We ran r2SCAN+rVV10 on Ca2SnO4 (010) on WSe2 (0001) and found that its ideal work of separation (W_sep) is 0.492 J/m^2, its shortest nearest-neighbor distance across the interface is 3.07 Å and its interface dipole (ID) is -0.423 eV.
When BaNiO3 (10-10) on MgPdF6 (0001) is calculated with r2SCAN+rVV10, the ideal work of separation (W_sep) is 1.13 J/m^2, the shortest nearest-neighbor distance across the interface is 2.09 Å and the interface dipole (ID) is -4.42 eV.
When Sb2TeSe2 (0001) on Ba2ZnSb2 (010) is calculated with r2SCAN+rVV10, the ideal work of separation (W_sep) is 0.504 J/m^2, the shortest nearest-neighbor distance across the interface is 3.52 Å and the interface dipole (ID) is 1.12 eV.
We ran r2SCAN+rVV10 on Ni2B (211) on NbB2 (10-11) and found that its ideal work of separation (W_sep) is 3.85 J/m^2, its shortest nearest-neighbor distance across the interface is 1.84 Å and its contact potential difference Φ(Ni2B) − Φ(NbB2) is 0.876 eV.